Calculated properties

SnGeO4 (I-4m2) (uniaxial [001] strain of -1.2%) was studied in GW (G0W0@PBE), where its theoretical E_g equals 2.66 eV.
V2GaN MAX phase (uniaxially strained by +2% along [0001], zero transverse strain) was studied in PBE, where its theoretical E_g equals 0.00 eV.
Within r2SCAN, In2AlNAs2 (Imm2) (applied [001]–[010] shear of +2.4%) is found to have a theoretical E_g of 0.00 eV.
Within LDA, Al2PAs (P3m1) (uniaxial [0001] strain of +2%) is found to have a theoretical E_g of 1.07 eV.